Simulation summary

DFT-PBEsol gives the (11-20) surface of Ti2CoNi2Si4 (space group P3m1) (7.7 Å film) a vacuum work function of 4.43 eV.
DFT-PBEsol predicts that a (101̄0)-oriented surface of epsilon-tantalum nitride (space group P6̄2m) (12.0 Å film) has a vacuum work function of 4.47 eV. Experimentally, TaN (phase not stated) has a work function of 4.3 eV (film, approximate, gate metal).
optB88-vdW gives a (112̄0)-oriented surface of nickel(II) telluride (NiTe) (space group R3m) (20.7 Å film) a vacuum work function of 4.68 eV.
DFT-r2SCAN predicts that a (110)-oriented surface of L21 ScPd₂Al (6.7 Å film) has a vacuum work function of 4.10 eV.
DFT-PBEsol gives a (112̄0)-oriented surface of HfTaCN (space group P3m1) (9.3 Å film) a vacuum work function of 3.94 eV.
DFT-r2SCAN gives a (110)-oriented surface of Ta₂Ir₂AlSb (space group I4̄2d) (4.3 Å film) a vacuum work function of 4.39 eV.
DFT-PBEsol predicts that a (110)-oriented surface of Ti₂Ni₃Si₄ (space group Cmce) (4.7 Å film) has a vacuum work function of 4.75 eV.
DFT-r2SCAN gives a (100)-oriented surface of BaIn₂Ga₂ (space group I4/mmm) (4.7 Å film) a vacuum work function of 3.59 eV.
MGGAC gives a (112̄0)-oriented surface of AgCrTe₂ (space group R3̄m) (5.9 Å film) a vacuum work function of 5.29 eV.
r2SCAN+SOC gives the (11-20) surface of La2AgIn3 (space group P3m1) (4.9 Å film) a vacuum work function of 3.69 eV.
HISS gives a (100) thin film of PtZn₃ (about 8 Å thick, with Ni for the outermost Pt) (remark: doubtful) a vacuum work function of 4.39 eV.
PBEsol+SOC gives a (010)-oriented surface of URuB₄ (space group Cmmm) (9.3 Å film) a vacuum work function of 3.30 eV.
DFT-r2SCAN gives the (10-10) surface of ScPd4Ga2Al (space group R-3m) (5.1 Å film) a vacuum work function of 4.21 eV.
r2SCAN+rVV10 predicts that the (10-10) surface of MnGe (space group P6/mmm) (15.9 Å film) has a vacuum work function of 4.52 eV.
DFT (LDA) gives a (101̄0)-oriented surface of TiPd₂In (space group P6₃/mmc) (11.4 Å film) a vacuum work function of 4.63 eV.
r2SCAN+rVV10 gives the (100) surface of Ta2AlO6 (space group P42/mnm) (7.0 Å film) a vacuum work function of 4.05 eV.